Within LAK on r2SCAN geometries, a Zn atom (bonded to 4 O; 3.10 Å from the defect) at interstitial H (charge -1; as a hydroxyl; nearest metals Zn at 2.5 Å, In at 2.7 Å, In at 2.7 Å, Zn at 3.1 Å and In at 3.3 Å) in low-density a-InGaZnO4 (ρ = 5.24 g/cm³) (remark: such values missed their lab check; a learned potential made the glass; it may ionize in a larger cell; metals trap two of the electrons, and in HSE06 such forms are almost never as stable as charge +1; includes a lasting rearrangement of the glass) is found to have a ⁶⁷Zn quadrupole coupling constant (C_Q) of 22.5 MHz.